Calculated properties

compound  symmetry  case  theory  remark  result
Y4SeS7  P1  -  SevenNet-0+D3(BJ) (machine-learned potential)  -  transverse speed of sound in a polycrystal 2.199 km/s; elastic Debye temperature 259.5 K
FeCrV  P4/nmm, #129  (100) face, film thickness 7.1 Å  GGA-PBEsol  doubtful  magnetic moment 0.72 μB/atom
Sr2MoWO6  C2/m  -  PET-OMat-S (machine-learned potential)  -  transverse speed of sound in a polycrystal 2.501 km/s; elastic Debye temperature 351.5 K
Co2Pd2PtMn4  C2/m  -  optB88-vdW  -  density of states within about 0.4 eV of the Fermi level 1.228 states/eV per atom; spin polarisation near the Fermi level 24.97 %; largest spin moment on one atom 3.261 μB
IrPtPd2Ge4  Pm  -  DFT-LDA  doubtful: it includes the strain energy of another functional's geometry  energy of mixing from IrPdGe2 and PtPdGe2 in the Pmn21 structure -1.567 meV/atom
PdAuNiSn2  P3m1  Bi substituting for Sn (next to 3 Ni and 3 Pd), 1 in 12  HSE  -  substitution energy 0.86 eV
Zn4AgLa2Ge3  C222, #21  point defect Sn_Ge (4-fold site), 1/9 substitution  GGA-PBEsol  -  substitution energy -0.07 eV
BeCd2Mg3S3Te3  Cm, #8  -  r²SCAN50  doubtful: it includes the strain energy of another functional's geometry  energy of mixing from Cd5BeS3Te3 and Mg5BeS3Te3 in the Cm structure 24.99 meV/atom
AlGaSc2N4  I-4, #82  neutral point defect V_Al, 32-site supercell, all Δμ = 0 relative to the elemental phases  MACE-MPA-0 (machine-learned potential)  -  formation energy 7.77 eV
Mg2Hf2Pt4SbAs3  C2  -  PET-OMAD-S (machine-learned potential)  -  formation energy -0.78 eV/atom
Pt2Cu  I4/mmm  (001) surface, 5.6 Å film  GGA-PBEsol  -  work function 5.84 eV
InFe8  C2/m, #12  -  GGA-PBEsol  -  density of states within about 0.4 eV of the Fermi level 0.964 states/eV per atom; spin polarisation near the Fermi level -2.89 %; largest spin moment on one atom 2.398 μB